Simulation summary

At the r²SCAN level, trigonal In5AlSb4As2 (space group P3m1) shows a lowest zone-center optical phonon frequency (negative if imaginary) of 24.77 cm⁻¹.

At the HSE level, rhombohedral Zn5S2SeTe2 (space group R3m) shows a lowest zone-center optical phonon frequency (negative if imaginary) of 35.00 cm⁻¹.

At the GGA-PBEsol level, HfSi5C6 (space group R3) shows a lowest zone-center optical phonon frequency (negative if imaginary) of 120.8 cm⁻¹, a relative permittivity ε_r (electronic contribution, averaged over directions) of 8.751, a n_∞ (orientational average) of 2.958 and a n_e − n_o of 0.094.

According to PET-MAD-S 1.6 (machine-learned potential), hexagonal Y3AgAl5 intermetallic (space group P-62m) has a lowest zone-center optical phonon frequency (negative if imaginary) of 95.41 cm⁻¹.

According to r²SCAN, orthorhombic mercury fluoride (HgF2) (space group Pnma) has a lowest zone-center optical phonon frequency (negative if imaginary) of 39.02 cm⁻¹.

At the rVV10 level, V3PtN (space group Pm-3m) shows a lowest zone-center optical phonon frequency (negative if imaginary) of 145.5 cm⁻¹.

According to GGA-PBEsol, MgSe2 (space group Pnnm) (on the lattice of MgTe2) has a lowest zone-center optical phonon frequency (negative if imaginary) of 52.14 cm⁻¹.

According to MACE-MPA-0 (machine-learned potential), LaAlTa2O8 (space group Imm2) has a lowest zone-center optical phonon frequency (negative if imaginary) of 57.66 cm⁻¹.

According to HISS, rhombohedral LaPdCuZn intermetallic (space group R3m) has a lowest zone-center optical phonon frequency (negative if imaginary) of 82.48 cm⁻¹.

According to HSE, rhombohedral magnesium mercury zinc telluride (Mg2HgZn2Te5) (space group R3m) (pressure: 2 GPa) has a lowest zone-center optical phonon frequency (negative if imaginary) of 17.46 cm⁻¹.

At the GGA-PBEsol level, rhombohedral Ga3PO7 (space group R3m) shows a lowest zone-center optical phonon frequency (negative if imaginary) of 60.84 cm⁻¹, an isotropic average of the lattice thermal conductivity tensor at 300 K of 6.624 W/m·K and a κ_L,c(300 K) of 6.500 W/m·K.

At the LDA level, alpha-VIr (+2.4% axial strain in the [010] direction) shows a lowest zone-center optical phonon frequency (negative if imaginary) of 117.9 cm⁻¹.

At the r²SCAN level, monoclinic scandium bismuth telluride (Sc4BiTe4) (space group C2/m) shows a lowest zone-center optical phonon frequency (negative if imaginary) of 61.08 cm⁻¹.

According to r2SCAN+D3(BJ), orthorhombic SiHF3 (space group Cmc2_1) (pressure: 6 GPa) has a lowest zone-center optical phonon frequency (negative if imaginary) of 89.54 cm⁻¹.

According to PET-OMat-S (machine-learned potential), tetragonal Sc2Zr2FeRuCo2 (space group I4mm) ((001) plane strained biaxially by -1.2%) has a lowest zone-center optical phonon frequency (negative if imaginary) of 121.5 cm⁻¹.

According to r²SCAN, rhombohedral Mg2Ge3S3Se2 (space group R-3m) has a lowest zone-center optical phonon frequency (negative if imaginary) of -71.77 cm⁻¹.

At the r²SCAN level, rhombohedral Zn3Mg2STe4 (space group R3m) shows a lowest zone-center optical phonon frequency (negative if imaginary) of 27.65 cm⁻¹.

According to r²SCAN, trigonal CsLiTeCl6 (space group P312) (pressure: 6 GPa) has a lowest zone-center optical phonon frequency (negative if imaginary) of -54.04 cm⁻¹, a relative permittivity ε_r (electronic contribution, averaged over directions) of 3.662 and a n_∞ (orientational average) of 1.914.

At the PET-MAD-S 1.6 (machine-learned potential) level, tetragonal calcium lutetium sulfide (CaLuS2) (space group P4/mmm) shows a lowest zone-center optical phonon frequency (negative if imaginary) of 104.7 cm⁻¹.

According to HSE, monoclinic Cd3In2GaP3Se3 (space group Cm) ((010) plane strained biaxially by +0.8%) has a lowest zone-center optical phonon frequency (negative if imaginary) of 49.17 cm⁻¹.

At the PET-MAD-S 1.6 (machine-learned potential) level, tetragonal Mg3AgZn2 intermetallic (space group P4/mmm) shows a lowest zone-center optical phonon frequency (negative if imaginary) of 89.15 cm⁻¹.

At the r²SCAN level, 10H-SiC (space group P3m1) (pressure: 12 GPa) shows a lowest zone-center optical phonon frequency (negative if imaginary) of 94.84 cm⁻¹, a relative permittivity ε_r (electronic contribution, averaged over directions) of 6.502, a n_∞ (orientational average) of 2.550 and a n_e − n_o of 0.045. In experiments on SiC (phase not stated) at ambient pressure, the electronic permittivity is 6.7 (table mostly at 300 K), the refractive index is 2.68 (average index) and the size of the birefringence is 0.043 (single crystal, at 589 nm).

At the MACE-MPA-0 (machine-learned potential) level, orthorhombic niobium tungsten titanium silicide (Nb2WTiSi4) (space group Pmm2) (remark: doubtful: it relaxed to a cell whose proportions differ from the given one's by over 8%) shows a lowest zone-center optical phonon frequency (negative if imaginary) of 21.47 cm⁻¹.

According to HSE06+D3(BJ), rhombohedral BiAlSb2S6 (space group R3m) has a lowest zone-center optical phonon frequency (negative if imaginary) of 23.71 cm⁻¹.